First-principles data

Within r2SCAN meta-GGA, SrPtIn5 in P4/mmm is found to have an incompressibility of 58 GPa.